When Sr2AlTa3O11 in R-3c is calculated with r2SCAN, the K0 is 195 GPa.